According to DFT-PBEsol, the (10-10) Hf2CuZn6 surface (space group P-3m1) (t_film = 9.2 Å) has a work function of 4.00 eV. According to HSE12s, BeZn4S3Te2 (space group R3m) has a calculated smallest direct gap of 1.435 eV and a hole mass (harmonic mean over directions) of 0.333 m_e. According to SCAN+rVV10, the Re_Si defect in C40 chromium disilicide (space group P6_222) (1/18 substitution) (remark: doubtful: it includes the strain energy of another functional's geometry) has a substitution energy of 2.84 eV. At the HSEsol level, the (100) CrRu2 surface (space group C2/m) (t_film = 9.3 Å) (remark: doubtful: it includes the strain energy of another functional's geometry) shows a surface energy of 3.22 J/m². At the DFT-r2SCAN level, Sc4Cr2MnReC2Si4 (space group P1) (remark: doubtful) shows a volume of 14.7 Å³ per atom. According to DFT-r2SCAN, the Sn_Fe defect in B20 iron monosilicide (1/16 substitution) (remark: doubtful: the moment doesn't fit the electron count, so bands are partly filled on this k-mesh) has a net spin moment of the cell of 10.58 μB and a largest spin moment on one atom of 1.562 μB. At the DFT-r2SCAN level, the (001) surface of Pb2SO4F2 (space group C2/c) (4.1 Å film) shows an ionization energy of 6.69 eV. According to DFT-PBEsol, the Si_Ni defect in L12 MnNi3 (1/24 substitution) (remark: doubtful) has a substitution energy of -1.61 eV. According to DFT-PBEsol, ZnHg4SeTe4 (space group P1) has an energy of mixing from Zn5SeTe4 and Hg5SeTe4 in the I-4 structure of 2.937 meV/atom. At the DFT-r2SCAN level, Hf2Ta2AlC3 (space group P63/mmc) shows a formation energy of -0.89 eV per atom. According to DFT-PBEsol, VSn2O6 (space group C2/m) has a magnetic moment of 0.11 μB per atom. At the BEEF-vdW level, the (010) CaPtAl surface (space group Pbcm) (t_film = 15.1 Å) shows a work function of 3.58 eV.